DFT results

1. TaPt3 (#11): r2SCAN elastic shear modulus 111 GPa, modulus of elasticity 294 GPa, Poisson coefficient 0.33, theoretical density 20.4 g/cm³, bulk modulus of elasticity 285 GPa, AU 0.29
2. Hf3Pt4Sb4 (#121): r2SCAN elastic shear modulus 53.7 GPa, modulus of elasticity 141 GPa, Poisson coefficient 0.32, theoretical density 11.9 g/cm³, bulk modulus of elasticity 128 GPa, AU 0.18
3. TiZnIn2 (#123): r2SCAN elastic shear modulus 54.3 GPa, modulus of elasticity 137 GPa, Poisson coefficient 0.26, theoretical density 7.68 g/cm³, bulk modulus of elasticity 94.2 GPa, AU 0.01
4. FeNiPt4 (#65): r2SCAN elastic shear modulus 96.9 GPa, modulus of elasticity 257 GPa, Poisson coefficient 0.32, theoretical density 17.6 g/cm³, bulk modulus of elasticity 242 GPa, AU 0.44
5. NaFe2(SO3)2(OH)·H2O (P-1): r2SCAN+U+rVV10 elastic shear modulus 21.2 GPa, modulus of elasticity 55.6 GPa, Poisson coefficient 0.31, theoretical density 3.06 g/cm³, bulk modulus of elasticity 43.3 GPa, AU 1.3
6. γ-tellurium(IV) oxide: r2SCAN elastic shear modulus 29.1 GPa, modulus of elasticity 64.5 GPa, Poisson coefficient 0.11, theoretical density 5.57 g/cm³, bulk modulus of elasticity 27.5 GPa, AU 1.0 [lab value: TeO2 (P41212): Young's modulus = 45 GPa, bulk modulus = 46 GPa; TeO2 (amorphous): Poisson's ratio = 0.233 (298 K, ultrasonic); TeO2 (paratellurite, P41212): shear modulus = 20.4 GPa (298 K, isotropic average); TeO2 (tetragonal, P41212): density = 5.99 g/cm³ (298 K, X-ray density)]
7. TlVO(SO4)2 (P212121): r2SCAN elastic shear modulus 17.5 GPa, modulus of elasticity 44.3 GPa, Poisson coefficient 0.27, theoretical density 4.15 g/cm³, bulk modulus of elasticity 27.0 GPa, AU 1.9
8. TaV5C4 (#12): r2SCAN elastic shear modulus 121 GPa, modulus of elasticity 312 GPa, Poisson coefficient 0.29, theoretical density 7.43 g/cm³, bulk modulus of elasticity 243 GPa, AU 1.2
9. LaRuAs2 (#139): r2SCAN elastic shear modulus 56.4 GPa, modulus of elasticity 142 GPa, Poisson coefficient 0.26, theoretical density 7.51 g/cm³, bulk modulus of elasticity 97.7 GPa, AU 0.12
10. Ba2ScGaO5 (Imma): r2SCAN elastic shear modulus 62.5 GPa, modulus of elasticity 159 GPa, Poisson coefficient 0.27, theoretical density 5.67 g/cm³, bulk modulus of elasticity 115 GPa, AU 0.11
11. KV5S8 (#8): r2SCAN elastic shear modulus 41.4 GPa, modulus of elasticity 102 GPa, Poisson coefficient 0.24, theoretical density 3.57 g/cm³, bulk modulus of elasticity 63.6 GPa, AU 0.34
12. CrWO4 (#65): r2SCAN+U elastic shear modulus 124 GPa, modulus of elasticity 318 GPa, Poisson coefficient 0.28, theoretical density 7.77 g/cm³, bulk modulus of elasticity 242 GPa, AU 1.4
13. CsSF5 (#11): r2SCAN elastic shear modulus 4.4 GPa, modulus of elasticity 11.8 GPa, Poisson coefficient 0.34, theoretical density 3.30 g/cm³, bulk modulus of elasticity 11.6 GPa, AU 2.7
14. Ba2Pd4AgGa3 (#115): r2SCAN elastic shear modulus 17.4 GPa, modulus of elasticity 48.5 GPa, Poisson coefficient 0.39, theoretical density 7.84 g/cm³, bulk modulus of elasticity 76.4 GPa, AU 0.61
15. Co9Ge4B2 (#121): r2SCAN elastic shear modulus 93.8 GPa, modulus of elasticity 244 GPa, Poisson coefficient 0.30, theoretical density 8.73 g/cm³, bulk modulus of elasticity 207 GPa, AU 0.01
16. Sr2PtCu3Ge4 (#115): r2SCAN elastic shear modulus 34.6 GPa, modulus of elasticity 91.3 GPa, Poisson coefficient 0.32, theoretical density 7.54 g/cm³, bulk modulus of elasticity 82.9 GPa, AU 0.33
17. Ni2HfGa (#225): r2SCAN elastic shear modulus 38.7 GPa, modulus of elasticity 108 GPa, Poisson coefficient 0.40, theoretical density 11.1 g/cm³, bulk modulus of elasticity 176 GPa, AU 0.14
18. CuGa4AlTe8 (P-42m): r2SCAN+rVV10 elastic shear modulus 22.9 GPa, modulus of elasticity 57.4 GPa, Poisson coefficient 0.25, theoretical density 5.54 g/cm³, bulk modulus of elasticity 39.0 GPa, AU 0.76
19. BaAu2SnS4 (#23): r2SCAN+rVV10 elastic shear modulus 11.8 GPa, modulus of elasticity 31.8 GPa, Poisson coefficient 0.35, theoretical density 6.23 g/cm³, bulk modulus of elasticity 34.1 GPa, AU 1.4 [lab value: BaAu2SnS4 (orthorhombic, C2221): density = 6.34 g/cm³ (calculated from lattice parameters)]
20. Sr2TmSbO6 (P21/c): r2SCAN elastic shear modulus 83.8 GPa, modulus of elasticity 212 GPa, Poisson coefficient 0.27, theoretical density 6.78 g/cm³, bulk modulus of elasticity 152 GPa, AU 0.09 [lab value: Sr2TmSbO6 (tetragonal): density = 6.86 g/cm³]
21. Sr10Ge6F (I-42m): r2SCAN elastic shear modulus 24.2 GPa, modulus of elasticity 58.9 GPa, Poisson coefficient 0.22, theoretical density 4.26 g/cm³, bulk modulus of elasticity 34.8 GPa, AU 0.29
22. CaHfBi (#129): r2SCAN+rVV10 elastic shear modulus 37.4 GPa, modulus of elasticity 93.8 GPa, Poisson coefficient 0.25, theoretical density 8.78 g/cm³, bulk modulus of elasticity 62.5 GPa, AU 0.60
23. Ca2Pt3AgAl4 (P-4m2): r2SCAN elastic shear modulus 22.1 GPa, modulus of elasticity 61.9 GPa, Poisson coefficient 0.40, theoretical density 7.67 g/cm³, bulk modulus of elasticity 100 GPa, AU 1.3
24. Sc2HfNbN4 (#10): r2SCAN elastic shear modulus 176 GPa, modulus of elasticity 429 GPa, Poisson coefficient 0.22, theoretical density 7.75 g/cm³, bulk modulus of elasticity 255 GPa, AU 0.11